1. Si: silicon with 1 N and 1 H added, and 3 Si removed, in charge state −2, structure e98441: r2SCAN E<sub>rel</sub> (start = 0) -0.84 eV